DFT results

r2SCAN meta-GGA predicts that SiC in #186 (polytype 6H, shear plane (0001), shear direction [2-1-10], other σij = 0) has a bond distance r_Si–C (bond with the largest elongation, shear strain 17.5%) of 1.948 Å, a bond distance r_Si–C (bond with the largest elongation, shear strain 21%) of 1.963 Å, a bond distance r_Si–C (bond with the largest elongation, shear strain 24.5%) of 1.978 Å, a bond distance r_Si–C (bond with the largest elongation, shear strain 28%) of 1.995 Å and a bond distance r_Si–C (bond with the largest elongation, shear strain 31.5%) of 2.013 Å.